First-principles data

r2SCAN run on CsTaO(OH)4 (Imm2) finished: energy above the convex hull of competing phases = 3 meV per atom
r2SCAN run on KBeB3N4 (Pmm2) finished: energy above the convex hull of competing phases = -6 meV per atom
r²SCAN+rVV10 run on Cs2SrCdBr6 (P-3m1) finished: energy above the convex hull of competing phases = 34 meV per atom
r²SCAN+D4 run on (NO2)NO2Cl2F4 (Pm) finished: energy above the convex hull of competing phases = 42 meV per atom
r2SCAN run on Na7CdBC57 (P1) finished: energy above the convex hull of competing phases = 37 meV per atom, DOS at the Fermi level = 0.21 per eV per atom
r2SCAN run on LiCu3Ga2 (P-3m1) finished: energy above the convex hull of competing phases = 33 meV per atom, DOS at the Fermi level = 0.20 per eV per atom
r2SCAN run on Ti5B4N3 (P-3m1) finished: energy above the convex hull of competing phases = 30 meV per atom
r2SCAN run on Na2CO3 (C2) finished: energy above the convex hull of competing phases = -235 meV per atom